Task: estimate the PBEsol result for neutral V_P in InP (space group I-4m2, #119) (under +2% of biaxial strain in the (001) plane, 32-atom cell).
Answer: avg. 1NN radial relaxation around the defect (+ outward, − inward) -0.233 Å and maximum atomic displacement in the host lattice 0.259 Å

Task: estimate the PBE result for neutral V_Si in tetragonal WSi2 (space group I4/mmm, #139) (27-atom cell, W-rich) (remark: doubtful: it includes the strain energy of another functional's geometry).
Answer: defect formation enthalpy ΔHf 1.93 eV